Calculated properties

Task: estimate the r2SCAN+rVV10 shifted to the HSE06 gap result for Ba₄N₂HCl [R-3m].
Answer: n_∞ 2.28, electronic part of the relative permittivity (ε_el) 5.19, refractive index at 589 nm 2.54, birefringence Δn at long wavelengths 0.009, birefringence Δn at 589 nm 0.021 and direct-transition absorption onset at α = 1 × 10⁴ cm⁻¹ 2.30 eV

Q: What does r2SCAN shifted to the HSE06 gap give for Cd₂GaSbO₆ [R3]?
A: The n_∞ is 2.03, the electronic part of the relative permittivity (ε_el) is 4.12, the refractive index at 589 nm is 2.08, the birefringence Δn at long wavelengths is 0.035, the birefringence Δn at 589 nm is 0.034 and the direct-transition absorption onset at α = 1 × 10⁴ cm⁻¹ is 3.51 eV.

Task: estimate the r2SCAN shifted to the HSE06 gap + spin-orbit coupling result for K2TeCl6 [P21/c].
Answer: n_∞ 1.98, electronic part of the relative permittivity (ε_el) 3.93, refractive index at 589 nm 2.09, birefringence Δn at long wavelengths 0.005, birefringence Δn at 589 nm 0.002 and Abbe's number 11

Task: estimate the r2SCAN shifted to the HSE06 gap result for HgIrF₆ [R-3].
Answer: n_∞ 1.80, electronic part of the relative permittivity (ε_el) 3.26, refractive index at 589 nm 1.95, birefringence Δn at long wavelengths 0.055, birefringence Δn at 589 nm 0.198 and direct-transition absorption onset at α = 1 × 10⁴ cm⁻¹ 2.09 eV

Task: estimate the r2SCAN shifted to the HSE06 gap result for CdHfTeO₆ [P-31c].
Answer: n_∞ 1.94, electronic part of the relative permittivity (ε_el) 3.76, refractive index at 589 nm 1.97, birefringence Δn at long wavelengths 0.105, birefringence Δn at 589 nm 0.111 and Abbe's number 38

Q: What does r2SCAN shifted to the HSE06 gap give for CsNaNpF₆ [P-31c]?
A: The n_∞ is 1.40, the electronic part of the relative permittivity (ε_el) is 1.97, the refractive index at 589 nm is 1.41, the birefringence Δn at long wavelengths is 0.012, the birefringence Δn at 589 nm is 0.012 and the Abbe's number is 77.

Q: What does r2SCAN+U+rVV10 shifted to the HSE06 gap give for Cs₂KVI₆ [C2/m]?
A: The n_∞ is 1.95, the electronic part of the relative permittivity (ε_el) is 3.78, the refractive index at 589 nm is 2.16, the birefringence Δn at long wavelengths is 0.018, the birefringence Δn at 589 nm is 0.116 and the direct-transition absorption onset at α = 1 × 10⁴ cm⁻¹ is 2.16 eV.

Q: What does r2SCAN+rVV10 shifted to the HSE06 gap give for BeIn₂Po₄ [I-4]?
A: The n_∞ is 3.41, the electronic part of the relative permittivity (ε_el) is 11.6, the refractive index at 589 nm is 4.53, the birefringence Δn at long wavelengths is 0.194, the birefringence Δn at 589 nm is 0.288 and the direct-transition absorption onset at α = 1 × 10⁴ cm⁻¹ is 0.95 eV.

Task: estimate the r2SCAN+rVV10 shifted to the HSE06 gap result for AgVBr₆ [R-3].
Answer: n_∞ 3.95, electronic part of the relative permittivity (ε_el) 15.6, refractive index at 589 nm 1.58, birefringence Δn at long wavelengths 0.339, birefringence Δn at 589 nm 0.579 and direct-transition absorption onset at α = 1 × 10⁴ cm⁻¹ 0.90 eV

Q: What does r2SCAN+rVV10 shifted to the HSE06 gap give for Ba₂NpSe₄ [Pbam]?
A: The n_∞ is 2.37, the electronic part of the relative permittivity (ε_el) is 5.61, the refractive index at 589 nm is 2.60, the birefringence Δn at long wavelengths is 0.066, the birefringence Δn at 589 nm is 0.128 and the direct-transition absorption onset at α = 1 × 10⁴ cm⁻¹ is 2.16 eV.

Task: estimate the r2SCAN+U shifted to the HSE06 gap result for Fe₁₀O₁₁ [P-1].
Answer: n_∞ 2.29, electronic part of the relative permittivity (ε_el) 5.22, refractive index at 589 nm 2.73, birefringence Δn at long wavelengths 0.118, birefringence Δn at 589 nm 0.682 and direct-transition absorption onset at α = 1 × 10⁴ cm⁻¹ 1.70 eV

Q: What does r2SCAN+U+rVV10 shifted to the HSE06 gap give for Na₅VCl₈ [Cmmm]?
A: The n_∞ is 1.64, the electronic part of the relative permittivity (ε_el) is 2.68, the refractive index at 589 nm is 1.66, the birefringence Δn at long wavelengths is 0.048, the birefringence Δn at 589 nm is 0.060 and the Abbe's number is 32.

Task: estimate the r2SCAN+rVV10 shifted to the HSE06 gap result for CsInSe₂ [C2/c].
Answer: n_∞ 2.20, electronic part of the relative permittivity (ε_el) 4.84, refractive index at 589 nm 2.34, birefringence Δn at long wavelengths 0.009, birefringence Δn at 589 nm 0.032 and direct-transition absorption onset at α = 1 × 10⁴ cm⁻¹ 2.77 eV

Q: What does r2SCAN+rVV10 shifted to the HSE06 gap give for KScSiSe₄ [P2₁/m]?
A: The n_∞ is 2.40, the electronic part of the relative permittivity (ε_el) is 5.78, the refractive index at 589 nm is 2.58, the birefringence Δn at long wavelengths is 0.155, the birefringence Δn at 589 nm is 0.216 and the direct-transition absorption onset at α = 1 × 10⁴ cm⁻¹ is 2.60 eV.

Q: What does r2SCAN+rVV10 shifted to the HSE06 gap give for Rb₂LiGaSb₂ [Ibam]?
A: The n_∞ is 2.87, the electronic part of the relative permittivity (ε_el) is 8.24, the refractive index at 589 nm is 3.44, the birefringence Δn at long wavelengths is 0.306, the birefringence Δn at 589 nm is 0.639 and the direct-transition absorption onset at α = 1 × 10⁴ cm⁻¹ is 1.55 eV.

Q: What does r2SCAN shifted to the HSE06 gap give for Li₄SrAs₂ [R-3m]?
A: The n_∞ is 2.70, the electronic part of the relative permittivity (ε_el) is 7.27, the refractive index at 589 nm is 3.16, the birefringence Δn at long wavelengths is 0.140, the birefringence Δn at 589 nm is 0.301 and the direct-transition absorption onset at α = 1 × 10⁴ cm⁻¹ is 2.42 eV.

Q: What does r2SCAN shifted to the HSE06 gap give for melilite-type Ca₂MgGe₂O₇?
A: The n_∞ is 1.71, the electronic part of the relative permittivity (ε_el) is 2.91, the refractive index at 589 nm is 1.73, the birefringence Δn at long wavelengths is 0.048, the birefringence Δn at 589 nm is 0.050 and the Abbe's number is 48.

Task: estimate the r2SCAN shifted to the HSE06 gap result for CaZn(CO₃)₂ [R-3].
Answer: n_∞ 1.68, electronic part of the relative permittivity (ε_el) 2.84, refractive index at 589 nm 1.70, birefringence Δn at long wavelengths 0.181, birefringence Δn at 589 nm 0.190 and Abbe's number 63
In the lab, CaZn(CO3)2 (R-3) shows a refractive index of 1.75 (minrecordite, at 589 nm, in the basal plane).

Task: estimate the r2SCAN shifted to the HSE06 gap result for K₃Y(AsO₄)₂ [P-3m1].
Answer: n_∞ 1.66, electronic part of the relative permittivity (ε_el) 2.76, refractive index at 589 nm 1.68, birefringence Δn at long wavelengths 0.029, birefringence Δn at 589 nm 0.030 and Abbe's number 55

Task: estimate the r2SCAN shifted to the HSE06 gap result for BaGd₂PdO₅ [P4/mbm].
Answer: n_∞ 2.18, electronic part of the relative permittivity (ε_el) 4.75, refractive index at 589 nm 2.24, birefringence Δn at long wavelengths 0.070, birefringence Δn at 589 nm 0.085 and Abbe's number 28

Task: estimate the r2SCAN+rVV10 shifted to the HSE06 gap result for Ag3AsSe4 [Pmn21].
Answer: n_∞ 3.10, electronic part of the relative permittivity (ε_el) 9.63, refractive index at 589 nm 3.66, birefringence Δn at long wavelengths 0.080, birefringence Δn at 589 nm 0.802 and direct-transition absorption onset at α = 1 × 10⁴ cm⁻¹ 1.04 eV

Task: estimate the r2SCAN+rVV10 shifted to the HSE06 gap result for Rb₂CuBr₃ [Pnma].
Answer: n_∞ 1.74, electronic part of the relative permittivity (ε_el) 3.03, refractive index at 589 nm 1.78, birefringence Δn at long wavelengths 0.028, birefringence Δn at 589 nm 0.038 and Abbe's number 30

Task: estimate the r2SCAN shifted to the HSE06 gap result for ZnCrPa₂O₈ [C2/m].
Answer: n_∞ 2.27, electronic part of the relative permittivity (ε_el) 5.16, refractive index at 589 nm 2.39, birefringence Δn at long wavelengths 0.072, birefringence Δn at 589 nm 0.155 and direct-transition absorption onset at α = 1 × 10⁴ cm⁻¹ 2.37 eV

Task: estimate the r2SCAN+rVV10 shifted to the HSE06 gap result for caesium bismuth bromide perovskite.
Answer: n_∞ 2.07, electronic part of the relative permittivity (ε_el) 4.28, refractive index at 589 nm 2.20, birefringence Δn at long wavelengths 0.004, birefringence Δn at 589 nm 0.010 and Abbe's number 10

Q: What does r2SCAN+rVV10 shifted to the HSE06 gap give for Cs2ScGaS4 [Fddd]?
A: The n_∞ is 1.98, the electronic part of the relative permittivity (ε_el) is 3.91, the refractive index at 589 nm is 2.05, the birefringence Δn at long wavelengths is 0.113, the birefringence Δn at 589 nm is 0.131 and the Abbe's number is 20.

Task: estimate the r2SCAN shifted to the HSE06 gap result for pyrite-type ruthenium ditelluride.
Answer: n_∞ 3.95, electronic part of the relative permittivity (ε_el) 15.6, refractive index at 589 nm 4.93, direct-transition absorption onset at α = 1 × 10⁴ cm⁻¹ 1.21 eV, calculated E_onset − E_g 0.47 eV and direct-transition absorption onset at α = 10 × 10⁴ cm⁻¹ 2.24 eV

Task: estimate the r2SCAN shifted to the HSE06 gap result for Pb2(OH)2BrCl [Cm].
Answer: n_∞ 2.11, electronic part of the relative permittivity (ε_el) 4.45, refractive index at 589 nm 2.19, birefringence Δn at long wavelengths 0.193, birefringence Δn at 589 nm 0.237 and Abbe's number 18

Q: What does r2SCAN shifted to the HSE06 gap give for ZrTiO4 [I41/a]?
A: The n_∞ is 2.23, the electronic part of the relative permittivity (ε_el) is 4.97, the refractive index at 589 nm is 2.29, the birefringence Δn at long wavelengths is 0.150, the birefringence Δn at 589 nm is 0.166 and the Abbe's number is 31.
When ZrTiO4 (Pbcn) is measured, the refractive index is 2.2 (film, at 500 nm).

Task: estimate the r2SCAN+rVV10 shifted to the HSE06 gap result for C6H7NO3 [P21/m].
Answer: n_∞ 1.69, electronic part of the relative permittivity (ε_el) 2.86, refractive index at 589 nm 1.72, birefringence Δn at long wavelengths 0.330, birefringence Δn at 589 nm 0.370 and Abbe's number 29

Task: estimate the r2SCAN+rVV10 shifted to the HSE06 gap result for anti-Ruddlesden-Popper Sr₄P₂O [I4/mmm].
Answer: n_∞ 2.51, electronic part of the relative permittivity (ε_el) 6.28, refractive index at 589 nm 2.91, birefringence Δn at long wavelengths 0.084, birefringence Δn at 589 nm 0.299 and direct-transition absorption onset at α = 1 × 10⁴ cm⁻¹ 1.99 eV

Q: What does r2SCAN+rVV10 shifted to the HSE06 gap give for Ra₂Ca₂P₂O [I4/mmm]?
A: The n_∞ is 2.66, the electronic part of the relative permittivity (ε_el) is 7.09, the refractive index at 589 nm is 2.88, the birefringence Δn at long wavelengths is 0.176, the birefringence Δn at 589 nm is 0.028 and the direct-transition absorption onset at α = 1 × 10⁴ cm⁻¹ is 1.20 eV.

Task: estimate the r2SCAN+rVV10 shifted to the HSE06 gap result for CsAuTe [Pmma].
Answer: n_∞ 2.45, electronic part of the relative permittivity (ε_el) 5.99, refractive index at 589 nm 2.80, birefringence Δn at long wavelengths 0.584, birefringence Δn at 589 nm 1.066 and direct-transition absorption onset at α = 1 × 10⁴ cm⁻¹ 2.29 eV